DFT results

K2Ni4TeSe3 (Amm2) by LDA (remark: doubtful: it includes the strain energy of another functional's geometry) => ΔH$_{mix}$ relative to KNi$_{2}$Te$_{2}$ (I4/mmm) and KNi$_{2}$Se$_{2}$ (I4/mmm) 6.021 meV per atom